Simulation summary

With DFT-r2SCAN, we obtain for Na3Mg2RuO6 (C2/m) an elastic stiffness C46 of 5.1 GPa. Calculations on (NO2)RuF6 (Cmmm) with r²SCAN+rVV10 yield a DOS effective mass md* of the conduction band of 36 m0, a NC (300 K) of 5.5e+21 per cm³, an energy distance to the next-lowest conduction band with the same spin orientation of 0.01 eV, an effective mass (holes) of 48 m0, an effective hole mass for density of states calculations of 42 m0 and a valence band effective density of states Nv at 300 K of 6.9e+21 per cm³. Calculations on Ca3CoMnO6 (C2/c) with r²SCAN+U yield a mh at 39° to the (001) plane normal of 2.3 m0, a mh* (39° from a) of 2.4 m0 and a hole effective mass along b of 16 m0. With r²SCAN+rVV10, we obtain for InSb2Te (C2/m) an Im ε_inter at ħω = 0.5 eV of 36, an Im ε_inter at ħω = 0.75 eV of 38, an Im ε_inter at ħω = 1 eV of 40, an Im ε_inter at ħω = 1.25 eV of 58, an Im ε_inter at ħω = 1.5 eV of 55 and an Im ε_inter at ħω = 2 eV of 28. Calculations on Ba5Mo2O10 (Cc) with r²SCAN+U yield a DOS effective mass md* of the conduction band of 6.9 m0, a NC (300 K) of 4.6e+20 per cm³, an energy distance to the next-lowest conduction band with the same spin orientation of 0.00 eV, an effective mass (holes) of 20 m0, an effective hole mass for density of states calculations of 9.6 m0 and a valence band effective density of states Nv at 300 K of 7.5e+20 per cm³. Calculations on Sc2MgPd5 (Pbam) with DFT-r2SCAN yield a ΔHf of -0.88 eV atom⁻¹. Calculations on La2Pd3PtSn2 (P3m1) with DFT-HSE06 yield a computed band gap Eg of 0.00 eV. With DFT-r2SCAN, we obtain for BaEuSi (Pnma) a net magnetic moment μ of 0.00 Bohr magnetons per atom. With r²SCAN+rVV10, we obtain for Tl2US3 (P21/m) a largest sphere-integrated spin magnetisation of 1.86 μ_B. Calculations on Y2SiSe (C2/c) with DFT-r2SCAN yield a ρλ along the worst axis of 87.4 ×10⁻¹⁶ Ω m². With DFT-r2SCAN, we obtain for ScPd2Si2 (I4/mmm) an elastic stiffness C11 of 190 GPa, an elastic stiffness C12 of 99.2 GPa, an elastic stiffness C13 of 135 GPa, an elastic stiffness C33 of 240 GPa, an elastic stiffness C44 of 55.2 GPa and an elastic stiffness C66 of 42.0 GPa. With DFT-HSE06, we obtain for KYFeCl6 (C2) a largest sphere-integrated Fe moment magnitude of 3.63 μ_B.